PBEsol on HSE06 geometries run on h-BN (space group P63/mmc), V_B-O_N, measured host lattice constants, roughly C2v-symmetric defect with q = -1 and spin quantum number 1/2 finished: sum of B atomic spin populations = 0.04 electrons, sum of N atomic spin populations = 0.96 electrons, sum of O atomic spin populations = 0.00 electrons